DFT results

aminated monoclinic HfO2(001), with 3.8 bridging NH2 and 3.8 bridging OH per nm², reaction [C6H6N]* + HfCl4 → Cl* + [C6H6N]HfCl3 at a full inhibitor layer of aniline (bound by aniline + NH2* → C6H6N* + NH3; 3.8 per nm²), 1.06 nm² cell
functional: r2SCAN+rVV10
remark: not checked against measurements; the slab has a lower form
ΔE_rxn (separated reactants → separated products): 1.12 eV